First-principles data

According to r²SCAN, Sc2Zn15In2 (R-3m) has a volume of 16 Å³ per atom. According to r2SCAN+rVV10, Cs2Er2PaS6 (C2/m) has a sizes of spin moments without 4f moments (with spin-orbit coupling, Pa) of 0.88 μB and a net spin moment without 4f moments (with spin-orbit coupling) of 0.95 μB per formula unit. At the r²SCAN level, Mn4FeCo10Si5 (R-3m) shows a nearest neighbours (Fe–Co) of 2.38 Å, a nearest neighbours (Co–Si) of 2.39 Å and a nearest neighbours (Mn–Co) of 2.42 Å. According to r²SCAN, Ti2V3Cr (R-3m) has a mean Bader basin volume (Ti) of 11.9 Å³, a mean Bader basin volume (V) of 15.6 Å³ and a mean Bader basin volume (Cr) of 17.8 Å³. At the r²SCAN level, Sr2MnPd3Sb4 (P-4m2) shows a bulk modulus of 75 GPa. According to r²SCAN, Ca5Cu2Sn5 (Immm) has an absorption of a small sphere in water (400 to 700 nm) of 14 μm²/μm³ and an absorption of a small sphere in water (700 to 1350 nm) of 8.3 μm²/μm³. At the r²SCAN level, Rh4Ga3Ge (P4/mmm) shows a field gradient Vzz (Rh) of 2.36 ×10²¹ V/m², a field gradient's asymmetry (Rh) of 0.78, a field gradient Vzz (Ge) of -2.92 ×10²¹ V/m², a field gradient's asymmetry (Ge) of 0.00, a quadrupole coupling size (Ge) of 13.9 MHz and a highest NQR line (Ge) of 2.31 MHz. According to r²SCAN, Ca3La3Ge4 (Amm2) has an interband ε2 (0.5 eV) of 14, an interband ε2 (0.75 eV) of 8.5, an interband ε2 (1 eV) of 11, an interband ε2 (1.25 eV) of 15, an interband ε2 (1.5 eV) of 19 and an interband ε2 (2 eV) of 18. At the r²SCAN level, ScPt7 (Fm-3m) shows an elastic constant (C11) of 313 GPa, an elastic constant (C12) of 207 GPa and an elastic constant (C44) of 85.3 GPa. At the r2SCAN+U level, Cr3Ti3Nb2O16 (P1) shows an effective density of valence states at 300 K of 1.9e+20 per cm³, a distance to the next valence band of its spin of 0.02 eV and a distance to the valence top of the other spin of 1.22 eV. According to r²SCAN, NiZn15 (P-6m2) has an interband ε2 (3 eV) of 25 and an interband ε2 (5 eV) of 2.9. According to r²SCAN, ordered Hf0.75Ti0.25N (Pm-3m) has a field gradient Vzz (Hf) of 1.17 ×10²¹ V/m², a field gradient's asymmetry (Hf) of 0.00, a quadrupole coupling size (Hf) of 95.3 MHz and a highest NQR line (Hf) of 20.4 MHz.